Simulation summary

Within HSE06, Ga$_4$Ni$_3$CoGe$_4$ in I$\bar{4}$2m (-3.6% [110] uniaxial strain) is found to have a density of states N(E) averaged over approximately E$_F$ ± 0.4 eV of 0.305 states/eV per atom, an E$_{strain}$ of 9.816 meV/atom and a σ$_{uniaxial}$ (tensile > 0) of -6.085 GPa.
Within optB88-vdW, Cd$_2$SSe in I4$_1$/amd is found to have a density of states N(E) averaged over approximately E$_F$ ± 0.4 eV of 0.329 states/eV per atom.
As measured, Sn2Fe (I4/mcm) has an ordered moment of 1.6 μB (tetragonal, for Fe, neutron diffraction). CuAl2-type Sn$_2$Fe was studied in r²SCAN (remark: not the ground state), where its density of states N(E) averaged over approximately E$_F$ ± 0.4 eV equals 0.493 states/eV per atom, its spin polarization P close to the Fermi level equals -17.59 % and its largest on-site spin moment equals 2.468 μ_B.
Within LDA+SOC, Sn$_2$STe$_3$ in P$\bar{3}$m1 (in the Mo$_2$STe$_3$ lattice) is found to have a density of states N(E) averaged over approximately E$_F$ ± 0.4 eV of 0.599 states/eV per atom.
Within PBEsol, V2ReCuAs2 in Imma is found to have a density of states N(E) averaged over approximately E$_F$ ± 0.4 eV of 0.538 states/eV per atom and a max. Γ phonon freq. (computed cell) of 331.1 cm-1.
Within HSE06, BiSe$_2$ in Ibam is found to have a density of states N(E) averaged over approximately E$_F$ ± 0.4 eV of 0.193 states/eV per atom.
Within r²SCAN, InSc$_2$N in C2/m is found to have a density of states N(E) averaged over approximately E$_F$ ± 0.4 eV of 0.474 states/eV per atom.
Ga$_3$TiPt$_4$Ge$_4$ in P$\bar{4}$3m was studied in LDA, where its density of states N(E) averaged over approximately E$_F$ ± 0.4 eV equals 0.376 states/eV per atom.